Simulation summary

HSE06 hybrid DFT gives GaAl<sub>4</sub>As<sub>3</sub>P<sub>2</sub> (space group Cmc2<sub>1</sub>) a net magnetization of 0.0 μB/atom.
r2SCAN0 predicts that LiCa7Mg16F48 (space group P2) has a volume of 13 Å³ per atom.
DD-r2SCANH with spin-orbit coupling gives CuSbS<sub>3</sub> (space group R-3) a computed energy band gap of 0.7 eV.
DFT (PBEsol) predicts that Zr2GeSiSe2 (space group P-4m2) has a net magnetization of 0.0 μB/atom.
r2SCAN meta-GGA predicts that the (103) surface of LiFeO2 (space group C2/m) has a surface energy γ of 1.1 J/m2.
DFT (PBEsol) predicts that Cs<sub>3</sub>CuWSeS<sub>4</sub> (space group P2<sub>1</sub>/m) has a B<sub>0</sub> of 12 GPa.
r2SCAN meta-GGA gives intermetallic Ni<sub>3</sub>Hg<sub>2</sub>Sn (space group Fmm2) a formation enthalpy of 0.0 eV/atom.
r2SCAN meta-GGA gives calcium palladium boride (Ca<sub>2</sub>Pd<sub>6</sub>B) (space group Fm-3m) a shear modulus μ of 48 GPa and a Young's modulus of 129 GPa.